Simulation summary

According to r²SCAN+rVV10, Th$_{4}$AuAs$_{3}$ (Pm$\bar{3}$m) has a crystal density of 10.26 g cm⁻³, a ΔE vs. competing phases of 22 meV per atom, an E$_{coh}$ of 6.14 eV per atom and an electronic density of states at the Fermi level N(E$_{F}$) of 0.70 per eV per atom.